DFT results

Sr2Sn(Se4)(OH)6·6H2O (space group P-1), holes / r2SCAN+SOC (remark: The undoped crystal's own electrons and holes change the coefficient by 10 μV/K or more up to 10¹⁸ per cm³ at 600 K and up to 10¹⁹ at 900 K, and the second set's often at heavier doping and lower temperature too. Those values, of which some even have their sign reversed, hang on the gap, and on giving electrons and holes the same relaxation time. r2SCAN usually makes a gap too narrow. HSE06 gives these bands a gap of 1.45 eV) / thermoelectric power at 900 K and a carrier density of 1e+18 cm⁻³: -318 μV K⁻¹ / thermoelectric power at 900 K and a carrier density of 1e+19 cm⁻³: 310 μV K⁻¹ / thermoelectric power at 900 K and a carrier density of 1e+20 cm⁻³: 329 μV K⁻¹ / thermoelectric power at 900 K and a carrier density of 1e+21 cm⁻³: 126 μV K⁻¹
Mg2ScNbN4 (space group P2/m), p-type conduction / r2SCAN+SOC (remark: The undoped crystal's own electrons and holes change the coefficient by 10 μV/K or more up to 10¹⁸ per cm³ at 600 K and up to 10¹⁹ at 900 K, and the second set's often at heavier doping and lower temperature too. Those values, of which some even have their sign reversed, hang on the gap, and on giving electrons and holes the same relaxation time. r2SCAN usually makes a gap too narrow. HSE06 gives these bands a gap of 1.08 eV) / thermoelectric power at 900 K and a carrier density of 1e+18 cm⁻³: -45 μV K⁻¹ / thermoelectric power at 900 K and a carrier density of 1e+19 cm⁻³: 338 μV K⁻¹ / thermoelectric power at 900 K and a carrier density of 1e+20 cm⁻³: 342 μV K⁻¹ / thermoelectric power at 900 K and a carrier density of 1e+21 cm⁻³: 170 μV K⁻¹
α-GaGeTe, p-type conduction / r2SCAN+SOC (remark: The undoped crystal's own electrons and holes change the coefficient by 10 μV/K or more up to 10¹⁸ per cm³ at 600 K and up to 10¹⁹ at 900 K, and the second set's often at heavier doping and lower temperature too. Those values, of which some even have their sign reversed, hang on the gap, and on giving electrons and holes the same relaxation time. r2SCAN usually makes a gap too narrow. HSE06 gives these bands a gap of 0.80 eV) / thermoelectric power at 900 K and a carrier density of 1e+18 cm⁻³: -17 μV K⁻¹ / thermoelectric power at 900 K and a carrier density of 1e+19 cm⁻³: 247 μV K⁻¹ / thermoelectric power at 900 K and a carrier density of 1e+20 cm⁻³: 134 μV K⁻¹
Ba3MgTa2O9 (space group P-3m1), holes / r2SCAN+SOC / thermoelectric power at 900 K and a carrier density of 1e+18 cm⁻³: 842 μV K⁻¹ / thermoelectric power at 900 K and a carrier density of 1e+19 cm⁻³: 644 μV K⁻¹ / thermoelectric power at 900 K and a carrier density of 1e+20 cm⁻³: 445 μV K⁻¹ / thermoelectric power at 900 K and a carrier density of 1e+21 cm⁻³: 247 μV K⁻¹